DFT results

| Formula | Symmetry | Method | Resistivity ρ at 300 K [micro-ohm cm] |
|---|---|---|---|
| Al5CoZr | P4/mmm, tetragonal | r2SCAN | 9.5 |